We ran transition-state theory on optB88-vdW//r2SCAN+rVV10 on the reaction O-H* + Ru(PhEt)(Et-chd) → O-Ru(PhEt)(Et-chd·H)* (Ru(PhEt)(Et-chd) = (1-ethyl-1,4-cyclohexadiene)(ethylbenzene)ruthenium) on 4H-SiC(0001) with 1 ML of OH (one atop each surface Si) (at a gas pressure of 10 Pa, in a 0.98 nm² simulation cell) (remark: r2SCAN+rVV10 missed its lab check on sticking probabilities; a lower path may exist; crowded by its periodic images; on the hexagonally stacked one of this polytype's two terraces) and found that its Arrhenius activation energy of the reaction from the adsorbed state (250 °C) is 1.79 eV, its log10 of the rate constant of the reaction from the adsorbed state in s⁻¹ (250 °C) is -4.4, its log10 of the reverse rate constant in s⁻¹ (250 °C) is 8.5 and its log10 of the forward rate per site in s⁻¹, ignoring the reverse reaction (250 °C) is -8.4.
We ran transition-state theory on optB88-vdW//r2SCAN+rVV10 on the reaction Si3H8 → SiH2(SiH3)* + SiH3* on amorphous HfO2 with 6.7 OH/nm² (at a gas pressure of 10 Pa, in a 1.19 nm² simulation cell) (remark: r2SCAN+rVV10 missed its lab check on sticking probabilities; a higher saddle may lie on the way; a lower path may exist; one patch of a glass that a learned potential made; other bonds change too; the product can fall back, so it assumes a further step that takes 1 s; with estimated vibrations) and found that its log10 of the net rate per site in s⁻¹, ignoring competing reactions (150 °C) is -8.8, its log10 of the net rate per site in s⁻¹, ignoring competing reactions (250 °C) is -10.0, its log10 of the net rate per site in s⁻¹, ignoring competing reactions (350 °C) is -10.8 and its log10 of the net rate per site in s⁻¹, ignoring competing reactions (450 °C) is -11.4.